Computed values

* ordered Hf0.5Ti0.5SnC2 [P3m1, trigonal]: PET-MAD-S 1.6+D3(BJ) (machine-learned potential) formation energy 0.20 eV/atom
* Cu3VSe3Te [R3m, rhombohedral]: MS2 (remark: doubtful: it includes the strain energy of another functional's geometry) formation energy -0.37 eV/atom
* Ag3TiRh4 [P4/mmm, tetragonal]: PET-OMAD-S (machine-learned potential) formation energy -0.03 eV/atom
* V2MoTe6 [C2/m]: MACE-MPA-0 (machine-learned potential) (remark: doubtful: it includes the strain energy of another functional's geometry) formation energy -0.32 eV/atom
* Ca3NF3 [P2_1/m, monoclinic]: SevenNet-0 (machine-learned potential) formation energy -2.83 eV/atom
* Fr2BaSrF6 [Fm-3m]: PET-MAD-S 1.6 (machine-learned potential) formation energy -3.61 eV/atom
* Na2LaBiTeS3 [Pm, monoclinic]: PET-OMat-S (machine-learned potential) formation energy -1.22 eV/atom
* Lu3FeSb [Pm-3m]: r2SCAN formation energy -0.09 eV/atom
* In3Al3GaSbAs6 [Cm, monoclinic]: r2SCAN formation energy -0.44 eV/atom
* MoAgNi2 [I-4m2, tetragonal]: PBEsol formation energy 0.32 eV/atom
* Rb2InBiI6 [R3, rhombohedral]: r2SCAN formation energy -1.16 eV/atom
* BaCaNi [P2_1/m, monoclinic]: r²SCAN+rVV10 formation energy 0.00 eV/atom
* Sc6TaVO2 [Fm-3m]: LDA formation energy -1.22 eV/atom
* ordered Al0.75Ga0.25P0.25As0.25Sb0.5 [Amm2, orthorhombic]: r²SCAN+D3(BJ) formation energy -0.36 eV/atom
* Ag2PbSeTe2 [Cmc2_1, orthorhombic]: HSE06 formation energy -0.15 eV/atom
* Fe4Ga3 [I4/mmm, tetragonal]: HSE06 formation energy -0.06 eV/atom